r2SCAN gives monoclinic Y3Ag2Ga (C2/m, no. 12) a volume of 24 Å³/atom.
r2SCAN gives monoclinic Ga7P3Sb4 (Cm, no. 8) a calculated gap between filled and empty levels of 0.000 eV.
evGW0@r2SCAN predicts that Cs2BaCd2Se4 (C2/m) has a calculated widest gap near the Fermi level of 2.855 eV and a calculated gap between filled and empty levels of 2.855 eV.
MACE-MPA-0 (machine-learned potential) gives MnGa12 (Im-3) a lowest optical phonon at the zone centre (negative if imaginary) of 67.92 cm⁻¹.
PBEsol gives the (010) surface of SnSi8C (Cm) (5.6 Å film) a surface energy of 1.2 J/m2.
HSE06 gives an In_i (q = 0) center in monoclinic Zr2InS4 (P2/m, no. 10) (28-atom cell, from the pure elements) (remark: doubtful: it includes the strain energy of another functional's geometry) a defect formation energy of 0.3 eV.
r2SCAN gives triclinic Ga3AlP4 (P-1, no. 2) a lattice constant a of 3.848 Å, a lattice constant b of 6.662 Å and a lattice constant c of 13.01 Å.
vdW-DF-cx gives a hexagonal SrCu3Si2(10-10) slab (P63/mmc, no. 194) (3.5 Å film) (remark: doubtful) a work function of 3.3 eV.
PBEsol predicts that a Sn_Pb center (next to 5 S and 1 Se) in tetragonal Pb3S2Se (P4/mmm, no. 123) (1 in 12) has a substitution energy of 0.2 eV.
HSE06 gives a rhombohedral IrCo2Al4(0001) slab (R-3m, no. 166) (19.4 Å film) (remark: doubtful: it includes the strain energy of another functional's geometry) a surface energy of 1.9 J/m2.
PBEsol gives a hexagonal MgTi5(11-20) slab (P-6m2, no. 187) (7.3 Å film) a work function of 3.4 eV.
mTASK predicts that the (001) surface of BaAg2GeS4 (I222) (11.9 Å film) has an ionization energy of 5.0 eV.
r2SCAN predicts that a Cu_i (q = 0) center in rhombohedral NaAg2SbBr6 (R3, no. 146) (30-atom cell) has a calculated widest gap near the Fermi level of 1.014 eV and a calculated gap between filled and empty levels of 1.014 eV.
HSE06 predicts that rhombohedral BaNiGa2 (R-3m, no. 166) (remark: doubtful: it includes the strain energy of another functional's geometry) has an energy of formation of -0.4 eV/atom.
PBEsol predicts that a monoclinic AcHO2(100) slab (P21/m, no. 11) (4.3 Å film) has an electron affinity of 1.5 eV.
r2SCAN gives a Ti_Hf center in tetragonal HfNi2Si2 (P4/nmm, no. 129) (1 in 8) a substitution energy of 0.7 eV.
HSE06 predicts that monoclinic Ga4AlP4Sb (Cm, no. 8) has a calculated band gap of 1.4 eV.
HSE06 predicts that a Zn_Ni center (4-fold site) in orthorhombic Sr2PtNi3Ge4 (C222, no. 21) (1 in 9) has a substitution energy of 0.1 eV.
r2SCAN predicts that the (11-20) surface of PdAg (P-6m2) (4.2 Å film) has a mean distance to the nearest neighbour of 2.713 Å, a distance between the film's outermost nuclei of 2.796 Å and a shortest distance between two atoms of 2.585 Å.
r2SCAN predicts that a cubic In2Ge(110) slab (Fm-3m, no. 225) (11.9 Å film) has a work function of 4.1 eV.
r2SCAN+rVV10 gives a monoclinic Rb2ZrCl2I4(001) slab (C2/m, no. 12) (19.2 Å film) an electron affinity of 3.5 eV.
r2SCAN gives a Si_As center in hexagonal Hf6MnAs2 (P-62m, no. 189) (1 in 6) a substitution energy of 0.7 eV.
SCAN+rVV10 gives a Sb_Te center in a sheet of HfZrS2Te2 (25% Sb) (remark: doubtful) a work function of 5.5 eV.
GAM predicts that a Sb_As (q = 0) center (site 2 of 2) in monoclinic Ga6PAs2Sb3 (Cm, no. 8) (36-atom cell, from the pure elements) (remark: doubtful: it includes the strain energy of another functional's geometry) has a defect formation energy of 0.7 eV.
r2SCAN gives a cubic Ba2MgSO6(110) slab (Fm-3m, no. 225) (11.0 Å film) an electron affinity of 3.4 eV.
SOGGA11 gives monoclinic Ba2Cd2As3 (C2/m, no. 12) a calculated widest gap near the Fermi level of 0.301 eV and a calculated gap between filled and empty levels of 0.301 eV.
r2SCAN predicts that the (0001) surface of Ti3Pd4In2 (P-3m1) (8.5 Å film) has a work function of 3.7 eV.
LDA gives cubic La6AlCrO2 (Fm-3m, no. 225) a calculated band gap of 0.0 eV.
HISS predicts that the (100) surface of Pb2CdS3 (Imm2) (4.2 Å film) has a calculated band gap of 2.8 eV.
r2SCAN+rVV10 predicts that a sheet of Ga2TeSe (C2/m) (3 layers) (remark: doubtful) has a mean electron mass of 0.22 m_e.
r2SCAN predicts that orthorhombic FeIrB (Fdd2, no. 43) has a lattice constant a of 8.594 Å, a lattice constant b of 9.989 Å, a lattice constant c of 6.525 Å, a density of 12.28 g/cm³, a mean distance to the nearest neighbour of 2.117 Å and a shortest distance between two atoms of 2.080 Å.
HISS predicts that trigonal InSb (P3m1, no. 156) has a calculated widest gap near the Fermi level of 0.840 eV and a calculated gap between filled and empty levels of 0.840 eV. Measurements on InSb (cubic, F-43m) find a band gap of 0.18 eV (300 K).